Compound  Space group  Method  Vickers hardness predicted by an empirical model [GPa]  Aggregate compressional wave velocity VP [km/s]  Polycrystalline transverse sound velocity [km/s]  Debye temperature ΘD from the average sound velocity [K]  experiment
zinc-blende gallium antimonide  F-43m  DFT-PBEsol  4.661  4.086  2.354  254.6  microindentation hardness 4.48 GPa, longitudinal speed of sound 4.26 km/s (298 K), transverse speed of sound 2.52 km/s, Debye temperature 266 K (referred to 0 K)